Calculated properties

When a sheet of In3GaSe3S (+2.4% biaxial strain in its plane) is calculated with GGA-PBEsol (remark: doubtful), the EA is 4.8 eV.
We ran GGA-PBE on a sheet of In4AlGaSe6 (remark: doubtful) and found that its EA is 4.1 eV.
We ran HSE06 on a sheet of MoSeTe (+1.5% biaxial strain in its plane) (remark: doubtful) and found that its EA is 4.3 eV.
We ran GGA-PBEsol on a sheet of InSe (+2% uniaxial strain along a shortest lattice vector) and found that its EA is 3.8 eV.
We ran HSE06@PBE on a sheet of Al2SeS (+1% biaxial strain in its plane) (remark: doubtful) and found that its EA is 3.7 eV.
When a freestanding sheet of CrCl$_3$ (on the lattice of CrBr3) is calculated with HSEsol, the EA is 5.2 eV.
We ran HSE06 on a freestanding sheet of Sb$_2$Te$_3$ (+1.5% biaxial strain in its plane) and found that its EA is 4.4 eV.
When a freestanding sheet of TlGaSSe is calculated with HSE06 (remark: doubtful), the EA is 5.3 eV.